DFT (r2SCAN) gives monoclinic Ta4WCN4 in No. 5 a magnetic moment of 0.00 μ_B/atom. DFT (r2SCAN) gives the (11-23) surface of hexagonal SnTa4O11 in No. 182 an E_surf of 1.05 J/m2. DFT (r2SCAN) predicts that Ni2RhSi6 in I4/mmm has a shear modulus of elasticity of 65 GPa and a modulus of elasticity of 172 GPa. r2SCAN+rVV10 predicts that the (0001) surface of ilmenite-type LiTaO3 has an ionisation energy of 6.98 eV. DFT (r2SCAN) gives tetragonal YZrSb in No. 139 a shear modulus of elasticity of 45 GPa and a modulus of elasticity of 114 GPa. r2SCAN+rVV10 gives tetragonal Ba2Zn2As2O in No. 115 an E_f of -1.37 eV per atom. hybrid DFT (HSE06) gives orthorhombic MgAu2SnO4 in No. 58 an E_f of -1.31 eV per atom. DFT (r2SCAN) gives tetragonal BeSiN2 in No. 92 a shear modulus of elasticity of 158 GPa and a modulus of elasticity of 385 GPa. evGW0 gives tetragonal MgCdTe2 in No. 122 a computed energy gap of 3.07 eV. DFT (r2SCAN) gives the (11-1) surface of monoclinic AgCuTa2O6 in No. 12 (remark: perhaps lowered by a distortion) an E_surf of 0.75 J/m2. DFT (r2SCAN) predicts that trigonal NaSrZnSiC6 in No. 156 has a mass per unit volume of 3.18 g/cm³, a ΔE vs. competing phases of 8 meV atom⁻¹, a cohesive energy of the solid of 5.63 eV per atom and a Fermi-level density of states of 0.20 per eV per atom. RPBE against the same mixture gives AlCr2N3 in P-3m1 (compare: mixture) a RPBE reaction energy for formation from the competing phases of 71 meV atom⁻¹. r2SCAN+rVV10 predicts that the (111) surface of monoclinic MgWN2 in No. 11 has an E_surf of 1.60 J/m2. r2SCAN+rVV10 predicts that monoclinic SnRuTe in No. 14 has an E_f of -0.28 eV per atom. hybrid DFT (HSE06) gives LuAg3Sc2S6 in P31m a computed energy gap of 2.61 eV. DFT (r2SCAN) gives an interstitial H atom in orthorhombic TiZnGa2 in No. 51 a binding energy (BE) of one additional H atom of -0.92 eV, a relaxation volume of one H interstitial of 3.5 Å3 and a net spin moment change of the simulation cell after inserting one hydrogen atom of 0.00 Bohr magnetons. DFT (r2SCAN) predicts that triclinic Ra2Zr6N9 in No. 2 has an E_f of -1.65 eV per atom. DFT (r2SCAN) predicts that SrAu2SnS4 in C2221 has an atomic volume of 24.7 Å^3/atom. DFT (r2SCAN) predicts that rhombohedral Pt2Hf5N4 in No. 166 has a shear modulus of elasticity of 107 GPa and a modulus of elasticity of 278 GPa. hybrid DFT (HSE06) predicts that tetragonal LiAlSiTe4 in No. 82 has a computed energy gap of 2.11 eV. BEEF-vdW, on RPBE's structures gives the (0001) surface of trigonal Ni6Rh3Sb7Te5 in No. 157 (slab: large) a C adsorption energy (BEEF-vdW) of 4.40 eV, an E_ads of CH3 (BEEF-vdW) of 0.90 eV and a difference in adsorption energies (C minus CH3) at the BEEF-vdW level of 3.49 eV. DFT (r2SCAN) gives the (110) surface of cubic YCu3O4 in No. 223 a ΔE_H* (r2SCAN) of -1.50 eV. DFT (r2SCAN) gives orthorhombic CsLa2AgSe4 in No. 63 a shear modulus of elasticity of 20 GPa and a modulus of elasticity of 51 GPa. DFT (r2SCAN) gives orthorhombic ZnMoO4 in No. 63 an E_f of -1.97 eV per atom. When ZnMoO4 (P-1) is measured, the formation enthalpy is -1139.7 kJ/mol.